Computed values

monoclinic DyZrNS2 (space group C2/m), gap: G0W0, wavelength: 589, thickness: 500 by r²SCAN with independent particles and G0W0's gap => difference in optical absorption threshold between polarizations 0.29 eV, α(589 nm) 0.00 per μm, photovoltaic efficiency limit for an absorber thickness of 500 nm 3.2 %, ε∞ (IPA) 6.58
trigonal praseodymium oxysulfide (space group P-3m1) by r²SCAN+rVV10 (remark: 4f moments left out) => net magnetic moment μ 0.0 μB per atom
triclinic Ca2CuWO6 (space group P-1) by r²SCAN+U => crystal density 6.01 g/cm³, E_hull (compound itself excluded from the hull) 33 meV per atom
pyrite-type manganese diselenide(111) surface by DFT (r2SCAN) => surface energy γ 0.7 J/m2
cubic magnesium chromite (space group Fd-3m), double counting: following, kelvin: 600 by r²SCAN+DMFT at 600 K => magnetic-ion PDOS normalized to the total DOS at the poorer DMFT gap edge (0 when the gap is absent or determined by a wide band) 82 %
hexagonal Sc2Ti3B10 (space group P6/mmm) by DFT (r2SCAN) => shear modulus 243 GPa, Young's modulus 540 GPa
rhombohedral ordered Lu2Hf0.5Ti1.5O7 (space group R-3m) by r²SCAN+U => shear modulus 109 GPa, Young's modulus 276 GPa
O1-NiO2 (space group P-3m1) by r²SCAN+U => crystal density 4.89 g/cm³